zircon thorium germanate; DFT (r2SCAN); quadrupole coupling size (Ge) 26.8 MHz; highest NQR line (Ge) 4.46 MHz; field gradient Vzz (O) 8.61 ×10²¹ V/m²; field gradient's asymmetry (O) 0.09; quadrupole coupling size (O) 5.33 MHz; highest NQR line (O) 1.60 MHz
Cs₃Rb₄NaI₈ (R3̄m, No. 166); r2SCAN+rVV10; quadrupole coupling size (Na) 0.181 MHz; highest NQR line (Na) 0.090 MHz
Cs3LiCu2Br8 (C2/m); r2SCAN+U+rVV10; quadrupole coupling size (Cu) 74.6 MHz; highest NQR line (Cu) 40.8 MHz
EuNb₂V₂O₁₁ (R3̄m, No. 166); DFT (r2SCAN); quadrupole coupling size (Nb) 8.26 MHz; highest NQR line (Nb) 1.38 MHz; field gradient Vzz (V) 0.53 ×10²¹ V/m²; field gradient's asymmetry (V) 0.05; quadrupole coupling size (V) 0.661 MHz; highest NQR line (V) 0.142 MHz
Ba₆N₃IBr₂ (P3̄m1, No. 164); r2SCAN+rVV10; quadrupole coupling size (Br) 33.9 MHz; highest NQR line (Br) 17.0 MHz
Ni₂RuRh₅ (I4/mmm, No. 139); DFT (r2SCAN); quadrupole coupling size (Ru) 7.01 MHz; highest NQR line (Ru) 2.10 MHz
Ra₃SrBi₂O₉ (P3̄m1, No. 164); DFT (r2SCAN); quadrupole coupling size (Bi) 152 MHz; highest NQR line (Bi) 25.3 MHz
Cs2GeI2Cl4 (I4/mmm); r2SCAN+rVV10; quadrupole coupling size (Ge) 8.29 MHz; highest NQR line (Ge) 1.38 MHz; field gradient Vzz (I) 67.1 ×10²¹ V/m²; field gradient's asymmetry (I) 0.00; quadrupole coupling size (I) 1117 MHz; highest NQR line (I) 335 MHz